SrCaTa₂N₂O₄ in Pm, #6 by r2SCAN -> mean bond length at the Sr site for 12-fold coordination 2.861 Å, mean bond length at the Ca site for 12-fold coordination 2.858 Å
SrCaIrGaO₆ in Cm, #8 by r2SCAN -> mean bond length at the Sr site for 12-fold coordination 2.763 Å, mean bond length at the Ca site for 12-fold coordination 2.755 Å